Simulation summary

potassium strontium chloride (KSrCl3) in No. 127 / PET-OMAD-S (machine-learned potential) / modulus of rigidity (Hill average): 9.14 GPa / Hill-averaged Young's modulus: 24.16 GPa / second-order elastic constant C11: 28.76 GPa / second-order elastic constant C12: 22.74 GPa / second-order elastic constant C13: 9.56 GPa / second-order elastic constant C33: 65.88 GPa
SnSiO4 in No. 5 / PBE+D3(BJ) / computed VBM–CBM gap: 3.15 eV
Ca3AsSb in Pm-3m, +2.4% uniaxial strain along [110], other dimensions held / PBEsol / lowest zone-centre optic mode frequency (negative when imaginary): -68.36 cm⁻¹
barium germanide (BaGe) in No. 63, +2% strain along [100], no Poisson relaxation / PBE / average distance from each atom to its closest neighbor: 3.093 Å / minimum distance from Ge to its nearest neighbors: 2.686 Å / maximum first-shell bond length around germanium: 2.686 Å
intermetallic CoAg in No. 187, opposite spins on successive (0001) layers / revPBE / density of states within about 0.4 eV of the Fermi energy: 1.063 states/eV per atom / maximum spin magnetic moment on a single atom: 1.824 μB
SnSi6C7 in R3m, +2% biaxial strain in the (0001) plane / r2SCAN / volume per atom: 11.5 Å³ per atom
AlGe2TaO6 in No. 225, under 5 GPa / PBE / electron effective mass: 0.27 m_e
hafnium vanadium nitride (Hf2VN3) in No. 11, moments aligned ferromagnetically / revTPSS / magnetic moment per atom: 0.23 μB/atom
Ti4Ni4GeSi3 in Pm, at 4 GPa / MACE-MPA-0 (machine-learned potential) / volume per atom: 13.2 Å³ per atom
brookite TiO2, +3% biaxial (100) strain at constant perpendicular cell length / PBE (remark: without LO-TO splitting) / ω_max(Γ): 769 cm⁻¹; vs lab value: unstrained TiO2 (rutile, P42/mnm): highest zone-centre phonon = 826 cm⁻¹ (Raman-active B2g mode)
GdN in Fm-3m, -1.5% biaxial strain in the (001) plane / PBE / magnetic moment per atom: 3.50 μB/atom; vs lab value: unstrained GdN (Fm-3m): saturation moment per atom = 3.3 μB (0 K)
Li4H4SeSO10 in No. 1 / HSE06@PBE / computed Eg^dir: 6.413 eV